{"formula": "H2O", "sg": "P42nm", "expt.": "H2O (ice, P63/mmc): optical gap 7.4 eV (ultraviolet absorption edge)", "xc": "GW (G0W0 from PBE)", "calculated energy band gap [eV]": 9.0}
{"formula": "Mg2SSe", "sg": "P3m1", "xc": "PBE+D3", "calculated energy band gap [eV]": 2.8}
{"formula": "La2YTaO7", "sg": "Cmmm", "case": "at 5 GPa", "xc": "HSE06@PBE", "calculated energy band gap [eV]": 4.7}
{"formula": "CdSnSSe", "sg": "P4/mmm", "case": "on the lattice of PbSnSSe", "xc": "HSE06 hybrid DFT", "calculated energy band gap [eV]": 0.0}